First-principles data

Q: What does EAM (force field) give for the (111) face of Zr$_3$Mg (Pm$\bar{3}$m, No. 221) (5.1 Å thick film)?
A: The surface energy is 1.3 J/m².